{"formula": "C₄H₈N₂O₄", "sg": "C2/m", "case": "at 4 GPa", "xc": "HSE06+D3", "calculated band gap [eV]": 4.39}
{"formula": "C8H5ClN4", "sg": "P-1", "case": "at 1.5 GPa", "xc": "r2SCAN+D3(BJ)", "calculated band gap [eV]": 2.80}
{"formula": "Ba2Mg2Sb3", "sg": "C2/m", "case": "-0.5% uniaxial strain along [001]", "xc": "rMS-RPBEl", "calculated band gap [eV]": 0.42}
{"formula": "HfOI2", "sg": "R3m", "case": "at 0.5 GPa", "xc": "HSE03", "calculated band gap [eV]": 1.61}
{"formula": "Mg2Hg3ZnS6", "sg": "P3m1", "xc": "r2SCAN0", "calculated band gap [eV]": 2.36}
{"formula": "FeBi₂F₈", "sg": "C2/m", "case": "+1% biaxial strain in the (001) plane", "xc": "r2SCAN0", "calculated band gap [eV]": 4.23}
{"formula": "ordered CaZr₀.₅Ti₀.₅O₃", "sg": "P4/mmm", "xc": "HSE06", "calculated band gap [eV]": 3.17}
{"formula": "CaCuTe₂", "sg": "P4/mmm", "case": "on the lattice of CaAgTe2", "xc": "HSE06", "calculated band gap [eV]": 0.00}